FeTiF6 (space group P-1) | r²SCAN+U | mean atomic spin moment of iron including its induced spin density: 4 μ_B
Sc2Mg2Pd (space group I4/mmm) | DFT (r2SCAN) | unscreened Drude plasma frequency ħω_p: 4.29 eV | lowest unscreened intraband plasma energy over electric-field directions: 3.01 eV | lowest plasmon energy ħω_pl: 11.53 eV | negative of the ratio of the real to the imaginary part of the permittivity at 633 nm: 0.60 | solar absorptance α_s (opaque): 38 % | luminous transmittance of a 10 nm thick film: 37 %
Tm5Ir4Si10 (space group P4/mbm) | DFT (r2SCAN) | density of states at the Fermi energy: 0.34 per eV per atom
Cs4CdBi2 (space group R-3m) | r²SCAN + SOC | r2SCAN-calculated gap including spin-orbit effects: 0.61 eV
K3Tb2TmSe6 (space group C2/m) | hybrid DFT (HSE06) (remark: 4f levels left out) | theoretical energy band gap: 2.71 eV
Ba2Pd3AuGa4 (space group P-4m2) | DFT (r2SCAN) | cell volume per atom: 21.7 Å³ per atom
BaZnAsO (space group P-3m1) | hybrid DFT (HSE06) | theoretical energy band gap: 0.33 eV
Ho5Ga3 (space group P63/mcm) | DFT (r2SCAN) | Bader partial charge averaged over Ho sites: 1.27 e | Bader partial charge averaged over Ga sites: -2.12 e